DFT results

r2SCAN+rVV10 run on 3-atom Ir cluster on Cl-covered Si(100)-(2×1), each dimer atom bearing one Cl, lowest-energy structure found, surface reactions included (remark: this method missed its lab check; an atom lies within the surface; may include a change of the surface itself; the lowest form lies wholly beneath the top layer; it reacts with the surface, and a lower structure may well be missing) finished: Eb/n relative to isolated adatoms (positive = attractive) = 0.88 eV
r2SCAN on HSE06 geometries run on wurtzite GaN, pair made of a substitutional manganese impurity at the gallium site and a substitutional silicon impurity at the gallium site, charge 0, spin 5/2, about Cs symmetry, nucleus: Ga with 4 N at 1.91 to 1.97 Å, 3.19 Å from the atom with the most spin, mean of 2 alike (remark: the isotropic part lacks core polarization; in a test radical the isotropic part was over 25% off the all-electron value) finished: isotropic hf interaction constant a of ⁶⁹Ga = 9.79 MHz, anisotropic part (A∥ − a_iso)/2 of the ⁶⁹Ga hyperfine interaction = 0.64 MHz
RPBE//rev-vdW-DF2 run on AlH(CH3) adsorbed on Al-terminated θ-CuAl2(001) precovered with 1.1 iPr-amd per nm², 1.83 nm² cell, iPr-amd: N,N'-diisopropylacetamidinate (remark: the same calculation in rev-vdW-DF2 missed its lab check on clean surfaces) finished: formation energy with respect to solid Al and gas-phase CH4 = 0.52 eV
r2SCAN run on ZrSi2 in Cmcm, migration of the oxygen interstitial, highest saddle point along the three-dimensional migration path, O adjacent to 1 Si and 2 Zr finished: energy ħω of the lower of the two O modes transverse to the diffusion path (frozen lattice) = 67 meV, energy ħω of the higher of the two O modes transverse to the diffusion path (frozen lattice) = 80 meV